formula  space group  case  method  remark  result
free-standing (101) slab of tetragonal (P42/nmc) Hf0.5Zr0.5O2 with 5 cation layers  -  indexed on a 3.6 × 3.6 × 5.2 Å cell, Hf and Zr in alternate planes, with 2 × (O replaced by 2 F) on each face per 45 Å² cell  PBEsol on r2SCAN+rVV10 geometries  not checked against measurements; the bare film is only metastable  energy change from the bare film (per O replaced by 2 F, taking up HF and giving off H2O, negative if favorable) -2.019 eV
amorphous ternary oxide containing indium and zinc in a mole ratio of 1 to 2  -  O atom (neighbours Zn at 1.98 Å (which has 4 O), Zn at 2.09 Å (4 O), In at 2.10 Å (4 O), Zn at 2.13 Å (3 O); 2.38 Å from the defect) at an O vacancy with one H 2.5 Å away (charge -1; as H on metal; the missing O was bonded to 1 In and 3 Zn; the metals nearest to the vacant site are In at 1.6 Å, Zn at 1.8 Å, Zn at 1.8 Å, Zn at 2.1 Å and In at 3.4 Å)  r2SCAN meta-GGA  such values missed their lab check; a learned potential made the glass; it may ionize in a larger cell; metals trap two of the electrons, and in HSE06 such forms are almost never as stable as charge +1  quadrupole coupling C_Q of ¹⁷O 2.03 MHz; field-gradient asymmetry η 0.50
reactant complex of the gas-phase protolysis Cu(dmap)2 + N2H4 → Cu(NH2NH)(dmap) + Hdmap  -  doublet; Hdmap: 1-dimethylamino-2-propanol, dmap: 1-dimethylamino-2-propoxide  PBE0-D3(BJ)//ωB97X-D3(BJ)  not checked against measurements  enthalpy at 298 K relative to the separated reactants -44.3 kJ/mol
stepped Al(100) surface with a single Nb adatom at a close-packed step  -  -  DFT (PBEsol)  the same calculation in r2SCAN+rVV10 missed its lab check on metal adatoms; the adatom is metastable, as it's lower once it enters or rearranges the surface; functionals disagree on its spin  adsorption energy at the step's foot, from the free atom (negative if bound) -5.716 eV
a single Ag adatom on Ni(111) under 1.5% of biaxial compression  -  -  RPBE  not checked against measurements  hopping diffusion barrier in the easiest direction 0.038 eV
monoclinic ZrO2  P21/c  Sc on Zr's site next to interstitial H, charge -1, spin 1/2, about C1 symmetry, nucleus: Zr with 7 O at 2.04 to 2.29 Å, 3.39 Å from the atom with the most spin  HSE06 hybrid DFT  hardly checked against measurements for such a metal; this charge is never the stable one; the orbital term is left out, and may be large; the isotropic part lacks core polarization  axial ⁹¹Zr hyperfine coupling b (A∥ = a + 2b) -1.54 MHz
Si  -  rhodium interstitial, charge +1, spin 1, about Td symmetry, nucleus: Si with 4 Si at 2.33 to 2.35 Å, 4.82 Å from the atom with the most spin, mean of 4 alike  r2SCAN on HSE06 geometries  -  net spin on the atom (in its Voronoi cell) 0.001 electrons
(101)-oriented alpha-cristobalite SiO2 with a silanol number of 4.9 OH/nm2 (all single silanols)  -  reaction O-SiI3* + H2O → O-SiI2(OH)* + HI (co-reactant's ligand exchange; following O-H* + SiI4 → O-SiI3* + HI; the grafted Si is bonded to one O of the surface), 1.63 nm² cell  RPBE//r2SCAN+rVV10  not checked against measurements  adsorption energy before reaction (negative if bound) -0.39 eV; reaction energy (from the separated reactants to the separated products) -0.38 eV; reaction energy (from the separated reactants to the separated products, at the best site found) -0.51 eV; reaction energy (from the separated reactants to the adsorbed products, before desorption) -0.37 eV; desorption energy of the gaseous product -0.01 eV
aqueous Si-O scission with HF2⁻ as the etching species (SiF3-OSiH3 cluster for SiO2)  -  3 further explicit waters, etchant at 1 mol/L, associative path  LC-ωPBE-D3(BJ)/SMD//B3LYP-D4  this method missed its lab check  Gibbs energy barrier at 25 °C (largest rise from the reactants or any minimum reached first) 27.7 kJ/mol; log10 of the Eyring rate per bond in s⁻¹ (25 °C, 1 mol/L of etchant) 7.9
2H-MoSe2  -  barium-on-molybdenum substitution  DD-RSH-CAM  -  transition level above valence band (-1/-2) 0.90 eV; transition level below conduction band (-1/-2) 0.49 eV
In–P bond cleavage in In(OH)2(H2O)-PH2 (a cluster model of InP) by HF in aqueous solution  -  1 further explicit water, etchant at 1 mol/L, a path on which the metal first binds the new group  r2SCAN-D4/SMD//B3LYP-D4  this method missed its lab check; includes the metal's uptake of water; the metal may hold too few waters  Gibbs energy of the reactant complex relative to the separated reactants (25 °C) -21.7 kJ/mol; Gibbs energy of the first transition state relative to the separated reactants (H transfer, 25 °C) 49.5 kJ/mol; Gibbs energy of the first intermediate relative to the separated reactants (with the bond whole and no new group other than water on the metal, 25 °C) 19.1 kJ/mol; Gibbs energy of the second transition state relative to the separated reactants (In-F forms, 25 °C) 48.7 kJ/mol; Gibbs energy of the second intermediate relative to the separated reactants (with the bond whole and a new group other than water on the metal, 25 °C) 1.5 kJ/mol; Gibbs energy of the third transition state relative to the separated reactants (In-P breaks, 25 °C) 9.1 kJ/mol
O in-diffusion at the N-terminated ε-TaN(10-11) surface  -  1.2 O atoms/nm², from its most stable site up to 2.15 Å deep to that 2.15 to 4.3 Å deep  rev-vdW-DF2  not checked against measurements; metastable, as a structure with a displaced host atom lies lower; a lower minimum on the outer side makes the barrier from there higher; the saddle leads to a state with a displaced host atom; not the effective barrier, as the route passes a lower minimum that would trap the atom  energy of the saddle point relative to the starting site (without zero-point energy) 1.50 eV
β-Si3N4  P63/m  Al on Si's site next to Mg on Si's site, charge 0, spin 1/2, about C1 symmetry, nucleus: Si with 4 N at 1.72 to 1.74 Å, 1.73 Å from the atom with the most spin, mean of 2 alike  HSE06 hybrid DFT  the isotropic part lacks core polarization  principal ²⁹Si hyperfine value (smallest in size) 26.8 MHz; principal ²⁹Si hyperfine value (middle in size) 27.1 MHz; principal ²⁹Si hyperfine value (largest in size) 27.9 MHz
the reaction CH2CCHC* → CHCCHC* + H* on Al/Ru-terminated RuAl(110)  -  -  rev-vdW-DF2  -  C-H distance in the transition state (breaking bond) 1.50 Å; magnitude of the transition state's imaginary frequency (rigid slab) 776 cm-1; net Bader charge on the adsorbate in the transition state -1.44 e; zero-point correction to the forward barrier -0.14 eV
shorted metal-ferroelectric-metal structure of Pca2_1 ZrO2(001) with Ti-terminated TiN(111) as top and bottom electrodes  -  8 cation planes thick, rock-salt TiN strained to fit the film, abrupt single-domain model, polarization counted from cubic fluorite, with 1 O added for each outermost cation at its top interface, polarized toward the top interface  HSE06 band edges on the r2SCAN+rVV10 line-up  this method missed its lab check  electron barrier (interface that the polarization points away from) 1.38 eV; electron barrier (interface that the polarization points toward) 1.58 eV; hole barrier (interface that the polarization points away from) 4.21 eV; hole barrier (interface that the polarization points toward) 4.02 eV
COH on Si-terminated ZrSi2(021) (cell axes c < a < b)  -  -  rev-vdW-DF2  -  net Bader charge on the adsorbate -1.64 e; work function change on adsorption (one adsorbate per 0.92 nm²) -0.16 eV; highest harmonic wavenumber of the adsorbate 3575 cm-1
adsorbate-free Pt(111)  -  C atom (bonded to 3 H and Si; one of 2 alike) of intact adsorbed SiMe2(NMe2)2, coverage 0.94 per nm²  PBEsol ΔSCF on r2SCAN+rVV10 geometries  its lab check passed, but had no case like this  core-level C 1s binding energy (from the Fermi level, calibrated to one measured line) 284.17 eV
P at the [1-10]-tilt Σ11 (332) symmetric grain boundary in fcc Cu  -  substituting for Cu, 0.83 solute atoms per nm²  LAK + Landauer transport  the same calculation in r2SCAN missed its lab check on pure metals' clean boundaries; may not be converged  specific resistance added to the clean boundary's 0.068 fΩ m²; specific resistance 0.255 fΩ m²; mean electron reflection probability 22.2 %; Landauer conductance per area 0.8716 ×10¹⁵ S/m²
wurtzite GaN  P63mc  Ge on Ga's site next to Mg on Ga's site, charge 0, C1 symmetry, local vibrational mode: the 3rd highest of 4, in a phonon gap  r2SCAN meta-GGA  -  angle of the motion from the c axis (for the defect's Mg) 57 degrees
SiH4 adsorbed on Mo(110) precovered with 1.7 acac per nm²  -  1.75 nm² cell, acac: acetylacetonate  optB88-vdW//rev-vdW-DF2  the same calculation in rev-vdW-DF2 missed its lab check on clean surfaces; the layer rearranges into a higher form than its reference, and a lower one may exist; an adsorbed state may be short-lived; it may split as it lands; the search may have missed a lower arrangement of the layer  adsorption energy (negative if bound) -2.01 eV
tetragonal rutile SnO2  -  iridium-on-tin substitution, net spin 1 μB at charge +2 and 2 μB at charge +1  HSE06 hybrid DFT  -  transition level above valence band (+2/+1) 0.29 eV; transition level below conduction band (+2/+1) 2.57 eV
non-crystalline In–Ga–Zn oxide with [In]:[Ga]:[Zn] = 3:2:1  -  O atom (bonded to 2 In and 1 Ga; 2.62 Å from the defect) at interstitial H (charge -1; as a hydroxyl; nearest metals Ga at 2.3 Å, In at 2.5 Å, Ga at 2.5 Å, In at 2.6 Å and In at 2.9 Å)  HSE06 on r2SCAN geometries  such values missed their lab check; a learned potential made the glass; metals trap two of the electrons, and in HSE06 such forms are almost never as stable as charge +1; includes a lasting rearrangement of the glass  quadrupole coupling C_Q of ¹⁷O 5.28 MHz
diffusion of the interstitial H along the Σ3 (112)[1-10] symmetric tilt grain boundary in rock-salt TiN  -  -  RPBE  not checked against measurements  migration barrier in the easiest direction minus the bulk's 0.97 eV; migration barrier in the easiest direction minus the bulk's, plus the segregation energy -1.59 eV
3C-SiC (F-43m) with Mg on 3.12% of the Si sites (1.5×10²¹ cm⁻³)  -  periodic array of neutral dopants, at the undoped r2SCAN lattice, no spin-orbit coupling  TASK on r2SCAN geometries  not checked against measurements; its carriers are neither clearly free nor bound; the valence band edge is ill-defined  calculated mean energy of the lowest minority-spin impurity band in the gap (above the valence band edge) 0.08 eV; calculated bottom of the lowest minority-spin impurity band in the gap (above the valence band edge) -0.11 eV; calculated top of the lowest minority-spin impurity band in the gap (above the valence band edge) 0.58 eV; filling of the lowest minority-spin impurity band in the gap 93 %; share on Mg of the lowest minority-spin impurity band in the gap 5 %; share on Mg's neighbors of the lowest minority-spin impurity band in the gap 47 %